PdAg3Au2Sn2 [Pm] (+0.5% biaxial strain in the (010) plane) was studied in PET-OMat-S (machine-learned potential), where its E_strain equals 0.300 meV atom⁻¹ and its ⟨σ_∥⟩ (tension positive) equals 0.505 GPa. Sr2TiNbO6 [P4/mmm] was studied in PET-MAD-S 1.6 (machine-learned potential), where its V/N equals 12.6 Å^3/atom. Within DFT-PBE, bcc Cu is found to have a D_calc of 8.765 g/cm3, an average nearest-neighbor distance of 2.501 angstrom, an a of 2.888 angstrom and a minimum pair distance r_min around Cu sites of 2.501 angstrom. In experiments on Cu (fcc, Fm-3m), the density is 8.93 g/cm³. CaGa2 [P6/mmm] (initial structure: P6/mmm) was studied in DFT-r2SCAN, where its D(E_F) equals 0.385 states/eV per atom and its average electron speed at the Fermi level equals 7.814 10⁵ m/s. Within DFT-PBE, In4GaAs2P3 [I-4m2] is found to have a minimum optical phonon frequency ω_min at the Γ point (imaginary modes negative) of 47.92 1/cm. Within DFT-PBE, HfZrO4 [P2_1/m] is found to have an a of 6.369 angstrom, a b of 3.607 angstrom, a c-axis length of 6.374 angstrom, a D_calc of 8.112 g/cm3, an average nearest-neighbor distance of 2.069 angstrom and a conventional unit cell angle β of 111.1 degrees. Fe2Co [Fmmm] was studied in DFT-r2SCAN, where its net magnetic moment μ equals 2.38 μB/atom. Li2TaNbO6 [R3] (-3% uniaxial deformation along [0001], cell otherwise fixed) was studied in GLLB-SC (remark: doubtful), where its orientationally averaged effective hole mass (harmonic average) equals 3.053 m_e.